Computed values

Task: estimate the GGA-PBEsol result for Sr2MnPt3Si4 (C222).
Answer: D(E) averaged from about 0.4 eV below to about 0.4 eV above E_F 0.544 states/eV per atom, spin polarisation near the Fermi level -6.77 % and maximum local spin moment 2.760 μB

Task: estimate the HSE result for Rb_Cs in tetragonal CsReF8 (cesium octafluororhenate(VII)) (P4/nmm) (1 out of 4).
Answer: calculated width of the largest electronic gap close to E_F 3.803 eV and calculated highest occupied to lowest unoccupied eigenvalue gap 3.803 eV

Q: What does HSE give for a (11-20) slab of hexagonal Al1 C2 Nb4 Si1 (P-6m2) (4.7 Å thick layer)?
A: The WF is 3.84 eV.

Task: estimate the GGA-PBEsol result for a (010) slab of monoclinic Nb1 P2 Ta1 (Pc) (9.4 Å thick layer).
Answer: WF 4.03 eV

Task: estimate the PBEsol+D3(BJ) result for rhombohedral Ca1 I1 N1 Sr1 (R-3m) (remark: doubtful: it includes the strain energy of another functional's geometry).
Answer: heat of formation -1.69 eV atom⁻¹

Task: estimate the r²SCAN result for a (110) slab of cubic Ca1 Pt2 Y1 (Fm-3m) (7.3 Å thick layer).
Answer: WF 3.17 eV

Q: What does r²SCAN give for neutral Te_Se (site 3 of 3) in trigonal Mo1 Se3 Te1 Ti1 (P3m1) (24-atom supercell, referenced to the pure elements) (remark: doubtful: it includes the strain energy of another functional's geometry)?
A: The E_form is 0.86 eV.

Q: What does HSE give for the (100) surface of IrRhGe4 (I41/amd) (8.3 Å film) (remark: doubtful: it includes the strain energy of another functional's geometry)?
A: The E_surf is 1.15 J/m2.

Q: What does SOGGA give for monoclinic Ge2 Mo1 Si6 W3 (C2/m) (remark: doubtful: it includes the strain energy of another functional's geometry)?
A: The heat of formation is -0.46 eV atom⁻¹.

Task: estimate the HISS result for the (001) surface of ZrAgAl (Cmcm) (10.8 Å film).
Answer: calculated band-gap energy 0.00 eV

Task: estimate the GGA-PBEsol result for a (100) slab of monoclinic Ga2 Mn3 Zn2 (C2/m) (13.4 Å thick layer).
Answer: E_surf 1.53 J/m2

Q: What does HSE06+D3(BJ) give for Mn_W in 2H-tungsten disulfide (1 out of 8)?
A: The total magnetic moment per cell is 1 μB and the maximum local spin moment is 2.670 μB.

Q: What does HSEsol give for a (110) slab of monoclinic F3 In1 Tl1 (C2/m) (4.2 Å thick layer)?
A: The calculated lowest direct bandgap is 4.305 eV.

Task: estimate the r²SCAN result for a (11-20) slab of trigonal F6 Mg2 Sr1 (P-31m) (10.5 Å thick layer).
Answer: electron affinity (EA) 1.82 eV

Task: estimate the GGA-PBEsol result for a (110) slab of tetragonal Nb5 Ru3 (P4/mmm) (4.5 Å thick layer).
Answer: D(E) averaged from about 0.2 eV below to about 0.2 eV above E_F 1.243 states/eV per atom

Task: estimate the HSE03 result for tetragonal Al1 Co2 W1 (P4/mmm).
Answer: D(E) averaged from about 0.4 eV below to about 0.4 eV above E_F 0.255 states/eV per atom

Q: What does SevenNet-0 (machine-learned potential) give for the (010) surface of Hf6C5O (C2/m) (4.9 Å film)?
A: The E_surf is 3.70 J/m2.

Q: What does GGA-PBEsol give for a (010) slab of orthorhombic Al3 Hf1 Ni1 Rh2 Zr2 (Amm2) (18.2 Å thick layer)?
A: The D(E) averaged from about 0.2 eV below to about 0.2 eV above E_F is 0.712 states/eV per atom.

Q: What does HSE give for neutral V_Ga (site 1 of 8) in triclinic As3 Ga8 P5 (P1) (32-atom supercell)?
A: The calculated width of the largest electronic gap close to E_F is 1.692 eV and the calculated highest occupied to lowest unoccupied eigenvalue gap is 0.000 eV.

Task: estimate the r2SCAN+SOC result for tetragonal Al3 Co3 Ti2 (P4mm).
Answer: D(E) averaged from about 0.4 eV below to about 0.4 eV above E_F 0.577 states/eV per atom

Q: What does AM05 give for neutral V_Sn in orthorhombic Ca3 F2 Sn1 (Cmcm) (24-atom supercell) (remark: doubtful: the moment doesn't fit the electron count, so bands are partly filled on this k-mesh)?
A: The total magnetic moment per cell is 1.535 μB and the maximum local spin moment is 0.037 μB.

Q: What does r²SCAN give for Ge substituting for C (4-fold site) in CaC2-III (C2/m) (1 in 48)?
A: The substitution energy E_sub is 2.61 eV.

Task: estimate the r²SCAN result for a (110) slab of tetragonal Ca1 Mg3 Sr2 (P4/mmm) (11.5 Å thick layer).
Answer: mean nearest-neighbour (NN) spacing 3.411 angstrom, extent of the slab's atomic coordinates along the surface normal 9.097 angstrom and minimum nearest-neighbour distance 3.328 angstrom

Task: estimate the GGA-PBEsol result for a neutral Sn vacancy (2-fold site) in PdSn6Bi2 (P31m) (27-atom cell, from the pure elements).
Answer: E_form 0.67 eV

Task: estimate the r²SCAN result for neutral Vac_Mo (next to 2 S and 4 Se) in monoclinic Mo3 S6 Se2 V1 (Cm) (24-atom supercell, referenced to the pure elements) (remark: doubtful: it includes the strain energy of another functional's geometry).
Answer: E_form 5.48 eV

Task: estimate the HSE result for Zn_Ni (12-fold site) in tetragonal As2 Ni7 Te1 (I4/mmm) (doped with 2.86% zinc).
Answer: D(E) averaged from about 0.4 eV below to about 0.4 eV above E_F 0.441 states/eV per atom

Q: What does r²SCAN give for Bi_Sb (4-fold site) in tetragonal Ba1 Pd2 Sb2 (P4/nmm) (1 out of 12)?
A: The substitution energy E_sub is 0.33 eV.

Q: What does HSE give for Y2Ir3Ga (R-3m)?
A: The D(E) averaged from about 0.4 eV below to about 0.4 eV above E_F is 0.460 states/eV per atom.

Task: estimate the MS-B86bl result for Au_Cu (next to 8 Al, 4 Cu and 2 Ni) in orthorhombic Al6 Cu3 Ni2 Pt1 (Fmm2) (1 out of 6).
Answer: D(E) averaged from about 0.4 eV below to about 0.4 eV above E_F 0.242 states/eV per atom

Task: estimate the HSE result for a (110) slab of cubic F6 Fr3 Ir1 (Fm-3m) (13.6 Å thick layer).
Answer: mean nearest-neighbour (NN) spacing 2.305 angstrom, extent of the slab's atomic coordinates along the surface normal 12.57 angstrom and minimum nearest-neighbour distance 1.992 angstrom

Task: estimate the HSE result for Sn_Te in chalcopyrite silver aluminum telluride (1 out of 16).
Answer: calculated highest occupied to lowest unoccupied eigenvalue gap 0.969 eV

Task: estimate the HSE result for rhombohedral Ba1 H3 In3 Sn3 Sr2 (R3).
Answer: ΔH_mix relative to BaInSnH (P3m1) and SrInSnH (P3m1) 0.176 meV per atom